Calculated properties

We ran vdW-DF on GaCo$_{2}$Ir [F-43m] and found that its electronic DOS in a window of about ±0.2 eV centered on the Fermi energy is 1.149 states/eV per atom, its mean Fermi velocity ⟨v$_{F}$⟩ is 1.927 10⁵ m/s, its spin polarization P close to the Fermi level is -70.29 % and its largest local spin magnetic moment μ$_{spin}$ is 1.708 Bohr magnetons. We ran TASK on In$_{2}$Cu$_{2}$Sb [C2/m] and found that its electronic DOS in a window of about ±0.2 eV centered on the Fermi energy is 0.286 states/eV per atom. We ran DFT (r2SCAN) on a (11-20)-oriented SnGaHf$_{4}$N$_{2}$ surface [P-6m2] (6.4 Å thick layer) and found that its electronic DOS in a window of about ±0.2 eV centered on the Fermi energy is 0.492 states/eV per atom. We ran r2SCAN+rVV10 on a (010)-oriented Sn$_{3}$Ni$_{3}$Au surface [Cm] (10.0 Å thick layer) and found that its electronic DOS in a window of about ±0.2 eV centered on the Fermi energy is 0.603 states/eV per atom. We ran HSE12s on a (101)-oriented Ga$_{5}$YLa$_{4}$ surface [P4/mmm] (3.6 Å thick layer) and found that its electronic DOS in a window of about ±0.2 eV centered on the Fermi energy is 1.102 states/eV per atom. When a (010)-oriented HfFe$_{2}$PbO$_{6}$ surface [Pmn2$_{1}$] (11.1 Å thick layer) is calculated with DFT (PBEsol) (remark: not the ground state), the electronic DOS in a window of about ±0.2 eV centered on the Fermi energy is 0.541 states/eV per atom, the spin polarization P close to the Fermi level is -52.39 % and the largest local spin magnetic moment μ$_{spin}$ is 2.882 Bohr magnetons. We ran HISS on a (11-20)-oriented Nb$_{2}$Ta$_{2}$CN surface [P3m1] (4.7 Å thick layer) (remark: doubtful) and found that its electronic DOS in a window of about ±0.2 eV centered on the Fermi energy is 0.467 states/eV per atom. When Mo$_{3}$W$_{2}$V$_{3}$ [Immm] is calculated with DFT (r2SCAN), the electronic DOS in a window of about ±0.2 eV centered on the Fermi energy is 0.527 states/eV per atom. When Sn$_{2}$ZnTm [P4/nmm] is calculated with DFT (r2SCAN), the electronic DOS in a window of about ±0.2 eV centered on the Fermi energy is 1.055 states/eV per atom, the spin polarization P close to the Fermi level is -57.48 % and the largest local spin magnetic moment μ$_{spin}$ is 1.483 Bohr magnetons. When GaZnTi [P-6m2] is calculated with hybrid DFT (HSE06), the electronic DOS in a window of about ±0.2 eV centered on the Fermi energy is 0.292 states/eV per atom and the mean Fermi velocity ⟨v$_{F}$⟩ is 4.814 10⁵ m/s. We ran r2SCAN+D3(BJ)-ATM+SOC on a (11-20)-oriented Hg$_{2}$Ca surface [P6/mmm] (7.3 Å thick layer) (remark: doubtful) and found that its electronic DOS in a window of about ±0.2 eV centered on the Fermi energy is 0.788 states/eV per atom. When Sn$_{2}$ZrSe$_{6}$ [R-3] is calculated with rVV10 (remark: doubtful: it relaxed to a cell whose proportions differ from the given one's by over 8%), the electronic DOS in a window of about ±0.2 eV centered on the Fermi energy is 0.344 states/eV per atom, the VRH shear modulus G is 12.76 GPa, the isotropic Young's modulus in the Voigt–Reuss–Hill (VRH) scheme is 33.98 GPa, the C$_{11}$ is 77.77 GPa, the C$_{12}$ is 29.51 GPa and the C$_{13}$ is 22.35 GPa. We ran hybrid DFT (HSE06) on the (110) surface of ScHfCuGa [F-43m] (6.9 Å film) and found that its electronic DOS in a window of about ±0.2 eV centered on the Fermi energy is 0.315 states/eV per atom, its spin polarization P close to the Fermi level is 10.37 % and its largest local spin magnetic moment μ$_{spin}$ is 0.350 Bohr magnetons. We ran DFT (r2SCAN) on a (110) film of ZnAgPtSc (thickness ~9 Å, Cd replacing the outermost Ag atoms) (remark: doubtful) and found that its electronic DOS in a window of about ±0.2 eV centered on the Fermi energy is 0.581 states/eV per atom. We ran DFT (r2SCAN) on Zn$_{2}$Zr$_{3}$La$_{2}$ [R3m] and found that its electronic DOS in a window of about ±0.2 eV centered on the Fermi energy is 0.727 states/eV per atom. When a (101)-oriented Al$_{8}$Si surface [I4/mmm] (10.8 Å thick layer) is calculated with DFT (r2SCAN) (remark: doubtful), the electronic DOS in a window of about ±0.2 eV centered on the Fermi energy is 0.369 states/eV per atom. When a (110) film of Pd$_{2}$Nb (thickness ~9 Å, Ti replacing the outermost Nb atoms) is calculated with DFT (r2SCAN), the electronic DOS in a window of about ±0.2 eV centered on the Fermi energy is 0.635 states/eV per atom. We ran DFT (PBEsol) on a (11-20)-oriented MoW$_{2}$TaN$_{4}$ surface [P-6m2] (4.3 Å thick layer) and found that its electronic DOS in a window of about ±0.2 eV centered on the Fermi energy is 0.518 states/eV per atom. We ran vdW-DF3-opt2 on a (11-20)-oriented Nb$_{2}$Ti$_{2}$C$_{3}$N surface [R-3m] (7.7 Å thick layer) and found that its electronic DOS in a window of about ±0.2 eV centered on the Fermi energy is 0.395 states/eV per atom. When the (110) surface of CoCu2Al2 [I4mm] (8.4 Å film) is calculated with vdW-DF2, the electronic DOS in a window of about ±0.2 eV centered on the Fermi energy is 0.620 states/eV per atom, the spin polarization P close to the Fermi level is -19.19 % and the largest local spin magnetic moment μ$_{spin}$ is 0.750 Bohr magnetons. We ran r2SCAN+rVV10 on a sheet of CrSb3S8 [R-3m] (2 layers) and found that its electronic DOS in a window of about ±0.2 eV centered on the Fermi energy is 0.268 states/eV per atom, its spin polarization P close to the Fermi level is -3.97 % and its largest local spin magnetic moment μ$_{spin}$ is 2.541 Bohr magnetons. We ran HSE03 on a (001)-oriented Ni$_{2}$PdB surface [Cmcm] (13.3 Å thick layer) and found that its electronic DOS in a window of about ±0.2 eV centered on the Fermi energy is 0.396 states/eV per atom. We ran HSEsol+SOC on SnCdPbTe$_{3}$ [Imm2] and found that its electronic DOS in a window of about ±0.2 eV centered on the Fermi energy is 0.069 states/eV per atom. When a (100) film of HfAu4Ga (about 7 Å thick ({110} on the underlying tetragonal axes), with Ag for the outermost Au) is calculated with DFT (r2SCAN), the electronic DOS in a window of about ±0.2 eV centered on the Fermi energy is 0.502 states/eV per atom. We ran DFT (r2SCAN) on a (101) film of LaPd4In2 (about 9 Å thick (on the ordered crystal's own axes), with Ga for the outermost In) and found that its electronic DOS in a window of about ±0.2 eV centered on the Fermi energy is 0.408 states/eV per atom. We ran optPBE-vdW on a (110) film of CuTiHf (thickness ~11 Å, Au replacing the outermost Cu atoms) and found that its electronic DOS in a window of about ±0.2 eV centered on the Fermi energy is 0.890 states/eV per atom, its spin polarization P close to the Fermi level is 8.38 % and its largest local spin magnetic moment μ$_{spin}$ is 0.738 Bohr magnetons. When the (110) surface of PtPd3P [C2/m] (10.6 Å film) is calculated with r2SCAN+SOC, the electronic DOS in a window of about ±0.2 eV centered on the Fermi energy is 0.501 states/eV per atom. We ran DFT (r2SCAN) on a (100)-oriented Ni$_{7}$TaAs$_{2}$ surface [I4/mmm] (7.3 Å thick layer) and found that its electronic DOS in a window of about ±0.2 eV centered on the Fermi energy is 0.592 states/eV per atom. When a (001)-oriented Zr$_{2}$Hf$_{2}$C$_{3}$ surface [P-1] (5.6 Å thick layer) is calculated with DFT (r2SCAN), the electronic DOS in a window of about ±0.2 eV centered on the Fermi energy is 0.721 states/eV per atom. When a (110)-oriented RhIrGe$_{4}$ surface [I4$_{1}$/amd] (6.2 Å thick layer) is calculated with hybrid DFT (HSE06), the electronic DOS in a window of about ±0.2 eV centered on the Fermi energy is 0.402 states/eV per atom. We ran DFT (PBEsol) on a (100)-oriented Mo$_{8}$Ti surface [C2/m] (6.0 Å thick layer) and found that its electronic DOS in a window of about ±0.2 eV centered on the Fermi energy is 1.071 states/eV per atom. We ran BEEF-vdW on a (010) film of Sn$_{2}$Al$_{2}$GaRhSc$_{3}$ (approximately 12 Å in thickness, {10-10}-oriented with respect to the parent hexagonal axes) and found that its electronic DOS in a window of about ±0.2 eV centered on the Fermi energy is 0.524 states/eV per atom.